DFT results

1. Pt1 S1 Se1 in P3m1: r2SCAN+rVV10 calculated band gap 0.16 eV